Q: What does GGA-PBEsol give for the (112̄0) Al₄P₂AsSb surface [No. 160] (t_film = 8.0 Å)?
A: The ionization energy is 5.21 eV.